Calculated properties

| crystal | symmetry | case | functional | remark | result |
|---|---|---|---|---|---|
| Mo(110) surface with a 1/2 ML (2×1) oxygen overlayer in threefold sites | - | surface Mo atom (bonded to O and 10 Mo, and to Cl of the adsorbate; 1.1 Å below the adsorbate-free surface's top heavy atom; one of 2 alike) beside reacted AlCl3 (split into AlCl2 (on O) and Cl (on Mo)), adsorbed at an areal density of 0.89/nm² | RPBE ΔSCF on r2SCAN+rVV10 geometries | its lab check passed, but had no case like this; other products may be lower | Mo 3d5/2 core-level binding energy relative to EF (calibrated against one experimental peak) 228.08 eV; Mo 3d5/2 chemical shift referenced to the substrate's own Mo 3d5/2 line 0.18 eV |
| O-deficient monoclinic HfO2 (P21/c) with 6.25% of O sites vacant and uncompensated | - | Hf32O60 supercell, cell shape and volume relaxed to zero stress | r2SCAN+rVV10 | not checked against measurements | K_VRH 165 GPa; shear modulus (Voigt–Reuss–Hill average) 98 GPa |
| chlorine-terminated Si(001)-2×1 surface | - | reaction SiH4(g) + Cl* → SiH3* + HCl(g) (exchange with a surface group; the two bonds swap partners) at a surface Si atom, surface cell area 2.36 nm² | ωB97M-V//r2SCAN+rVV10 | not checked against measurements; other bonds change too | surface reaction barrier from the adsorbed reactant, E_act 2.02 eV; apparent activation energy (TS relative to the separated reactants) 1.88 eV; reverse reaction barrier relative to the adsorbed product state 1.22 eV |
| amorphous SiO2 surface with an OH density of 4.1 nm⁻² | - | reaction O-H* + O-WF5* → (O)2WF4* + HF (later ligand exchange; following O-H* + WF6 → O-WF5* + HF; the grafted W is bonded to one O of the surface), surface cell area 1.45 nm² | rev-vdW-DF2//r2SCAN+rVV10 | not checked against measurements; one patch of a glass that a learned potential made | ΔE to the non-interacting products (reaction energy) 0.74 eV; reaction energy to separated products at the most favourable site found 0.70 eV; ΔEr to the adsorbed product state, prior to desorption 0.42 eV; desorption energy of the gaseous product 0.31 eV |
| amorphous In-Ga-Zn oxide (In:Ga:Zn = 4:1:1) | - | O atom (bonded to 2 In and 1 Ga at 1.83 to 2.17 Å), defect-free, quenched sample 4 | LAK on r2SCAN geometries | such values missed their lab check; a learned potential made the glass | ¹⁷O C_Q 4.46 MHz |
| wurtzite GaN | P63mc | Hg on Ga's site, in its lowest form at each charge | HSE06 | not checked against measurements | lowest eigenvalue of the elastic dipole tensor in charge state -1, with the Fermi level at the VBM (positive for lattice expansion) 11.2 eV; elastic dipole P_mid (intermediate eigenvalue, positive for outward expansion of the crystal), charge -1, EF = VBM 11.2 eV; largest principal value of the elastic dipole tensor in charge state -1 with the Fermi level at the VBM (positive for lattice expansion) 14.4 eV |
| cleavage of the Si-N bond in Si(NH2)2F-NHSiH3 (a Si3N4 model cluster) by aqueous F⁻ | - | 4 additional explicit water molecules, 1 M etchant, associative mechanism | PBE0-D3(BJ)/SMD//B3LYP-D4 | this method missed its lab check; the change with temperature is unreliable; probably overstates the barrier, as another protonated group would leave first; ωB97M-V's Si-N barriers are far below those from measured etch rates | log10 of the reaction rate per bond in 1/s from the Eyring equation at 80 °C with 1 M etchant 0.5 |
| β-Ga2O3 | C2/m | P on O's site, charge +2, spin 1/2, on the O site with 3 Ga at a mean 1.91 Å, about C1 symmetry, nucleus: Ga with 3 O at 1.80 to 1.85 Å and 1 P at 2.24 Å, 2.24 Å from the atom with the most spin | r2SCAN on HSE06 geometries | this charge is never the stable one; the isotropic part lacks core polarization; in a test radical the isotropic part was over 25% off the all-electron value | A_iso(⁶⁹Ga) -45.4 MHz; Ga-69 dipolar hyperfine constant A_dip (A∥ = A_iso + 2A_dip) 2.82 MHz |
| gas-phase reaction Ni(iPr-dad)2 → Ni(CH3CH(CH3)NCHCHNCHCH3)(iPr-dad) + CH3 | - | iPr-dad: 1,4-diisopropyl-1,4-diazabutadiene | RPBE//PBE0-D3(BJ) | not checked against measurements; a ground state's spin is unsure | reaction enthalpy ΔrH at T = 298 K 193.5 kJ/mol |
| PdAl | P213 | r2SCAN structure | PBEsol + Boltzmann transport with a constant relaxation time | the same calculation in r2SCAN missed its lab check on Hall coefficients for a constant mean free path | ordinary RH at 295 K (low-field limit, negative if electron-like) 2.69 ×10⁻¹⁰ m³/C |
| interface model 3 of SiO2 on Si(001) | - | Si dangling bond (backed by three Si, a model of the Pb1 centre) with added H near the interface, depth in Si = 1.1 Å, relative to interface 1 | HISS | one site in one model; a lower structure may be missing; the same calculation in HSE06 missed its lab check | binding energy with respect to atomic H (positive = exothermic binding), q = 0 → 0 3.38 eV; H binding energy with respect to the isolated atom, Fermi energy at the valence-band edge of Si (positive if binding is favourable) 3.16 eV; Eb vs. free H atom (EF at Si midgap, positive if bound) 3.38 eV; binding energy relative to an isolated H atom with the Fermi level at the Si conduction band minimum (positive = bound) 3.38 eV |
| Ge-terminated Si(001)-(2×1), clean apart from the reaction site, with Ge as the top atomic layer | - | reaction GaCH3* → Ga* + CH3* (decomposition of an adsorbed fragment; the group's CH3 moves to a surface Ge atom that is two bonds from its site) bridging the two atoms of one dimer (Ge and Ge), surface cell area 2.36 nm² | rev-vdW-DF2//r2SCAN+rVV10 | not checked against measurements; the initial surface has a lower form; the surface rearranged as it relaxed | ΔrE -0.97 eV |
| substitutional Zr at the Sc site 0.2 Å below the Al/Sc-terminated Al3Sc(111) surface | - | - | rev-vdW-DF2 | this method missed its lab check on pure metals | substitutional formation energy E_form (Zr supplied by solid zirconium, Sc removed to solid scandium) -0.20 eV; E_seg (vs. equivalent site 4.9 Å deep, negative when this site is preferred) -0.03 eV |
| amorphous InGaZnO4 of low density (5.24 g/cm³) | - | O atom (bonded to 1 In, 1 Ga and 1 Zn; 3.67 Å from the defect) at an O vacancy holding two H (charge +2; as one H on metal and a hydroxyl; the missing O was bonded to 1 In, 1 Ga and 1 Zn; nearest metals Ga at 1.6 Å, Zn at 2.0 Å, Zn at 3.0 Å, In at 3.0 Å and In at 3.6 Å) | HSE06 on r2SCAN geometries | such values missed their lab check; a learned potential made the glass | ¹⁷O C_Q 5.55 MHz |
| CH3C-precovered Ir(111) (5.8 CH3C per nm²) with adsorbed CH3 | - | 1.03 nm² surface supercell | optB88-vdW//rev-vdW-DF2 | the same calculation in rev-vdW-DF2 missed its lab check on clean surfaces | adsorption energy E_ads (negative = bound) -2.08 eV; adsorption energy difference from the bare surface (positive if weaker) 0.11 eV |
| Si nitride Si-N bond cleavage by H2F3⁻ (Si(OH)3-NH2 cluster, aqueous phase) | - | 3 additional explicit water molecules, 1 M etchant, associative mechanism | PBE0-D3(BJ)/SMD//B3LYP-D4 | this method missed its lab check; the change with temperature is unreliable; ωB97M-V's Si-N barriers are far below those from measured etch rates | log10 of the reaction rate per bond in 1/s from the Eyring equation at 80 °C with 1 M etchant 8.6 |